Calculated properties

| compound | symmetry | case | theory | lowest zone-center optical phonon frequency (negative if imaginary) [cm^-1] |
|---|---|---|---|---|
| hexagonal diamond Si | P63/mmc | -1.5% biaxial strain in the (0001) plane | LDA | 94.49 |
| ordered AlP$_{0.2}$Sb$_{0.8}$ | R3m | - | vdW-DF2 | 39.07 |
| Ga$_3$V$_2$Ti | Cmmm | +2.4% uniaxial strain along [010] | r2SCAN | 171.7 |
| TaCsN$_2$ | Fd$\bar{3}$m | on the lattice of CsVN2 | PBEsol | -347.5 |